Simulation summary

Formula & Symmetry & Case & Theory & Density of states within about 0.4 eV of the Fermi level [states/eV per atom] \\
\hline
Ca2Pt2Ge & Fdd2 & neutral Ge vacancy, 30-atom cell & PBEsol & 0.380 \\
Ag$_6$InSb & P$\bar{6}$m2 & $\mathrm{Cd_{Ag}}$ center (site 1 of 2), 1 in 18 & PBEsol & 0.296 \\
Co$_2$Ni$_3$Al$_5$ & C2/m & - & LDA & 0.586 \\
Zr$_2$Pd$_9$Ga & P4/mmm & $\mathrm{Ta_{Zr}}$ center, 1 in 4 & r²SCAN+SOC & 0.161 \\
PdNi$_3$Au$_3$In$_3$ & P3m1 & neutral $\mathrm{V_{Ni}}$ center (next to 5 Au, 3 In and 3 Ni), 30-atom cell & MS-B86bl & 0.538 \\
NiIn2Te4 & I-4 & Sb substituting for Te, 1 in 20 & PBEsol & 0.640 \\
Hf$_2$CoCu$_3$Al$_2$ & P3m1 & neutral $\mathrm{Al_{Cu}}$ center (next to 3 Al, 1 Co, 3 Cu and 4 Hf), 32-atom cell & HSE12s & 0.332 \\
Hf$_4$ZrC$_4$N & R3m & neutral $\mathrm{N_{i}}$ center, 40-atom cell & LDA & 0.156 \\